Ac1 Li2 Na1 P2 in P-3m1 was studied in PBEsol, where its elastic constant C33 equals 95.49 GPa, its elastic constant C44 equals 46.61 GPa, its Poisson's ratio (Hill average) equals 0.184, its longitudinal speed of sound in a polycrystal equals 4.895 km/s, its transverse speed of sound in a polycrystal equals 3.044 km/s and its elastic Debye temperature equals 369.5 K. Within rev-vdW-DF2, Cu3 Lu1 P2 in P-3m1 is found to have a volume of 14.5 Å³/atom. Fe3Mn2Pt4Au3 in P2/m (on the lattice of Fe3Mn2Pt4Ni3) was studied in HSE06, where its calculated band gap equals 0.00 eV. Within PBEsol, ordered Hg0.2Cd0.8Te in Cm (in the unit cell of HgZn4Te5) is found to have a mean distance to the nearest neighbour of 2.665 Å and a mean distance from the Cd site to its 4 nearest neighbours of 2.665 Å. Within r2SCAN, O8 Sr3 Ta2 in R-3m is found to have a calculated smallest direct gap of 4.864 eV. Br4 Na2 Zn1 in Cmmm ((001) biaxial strain, ε = +1%) was studied in r2SCAN, where its electron effective mass equals 0.41 m_e. YSc2In2N5 in R3m (+1.5% uniaxial strain along [0001]) was studied in r2SCAN, where its hole mass (harmonic mean over directions) equals 0.434 m_e, its energy relative to the unstrained cell equals 2.738 meV/atom and its uniaxial stress, positive in tension equals 4.934 GPa. Within mBJ, Sn3GeO8 in Pmmm (+1% biaxial strain in the (010) plane, other dimensions held) is found to have an electron effective mass of 0.25 m_e. Ga1 Sr2 Te4 in P21/m was studied in HSE06 (remark: doubtful: it includes the strain energy of another functional's geometry), where its formation energy equals -1.21 eV/atom. Within PBEsol+DMFT, Mn2Li3Au3 in Pmmm (remark: not the ground state) is found to have a calculated band gap of 0.00 eV. Within r2SCAN, Ga4NP3 in P3m1 (+2% uniaxial strain along [1-100]) is found to have a mean transverse strain of -0.485 %. Within PET-OMat-S (machine-learned potential), Ru2TiNiAl4 in P4mm is found to have a volume of 13.9 Å³/atom.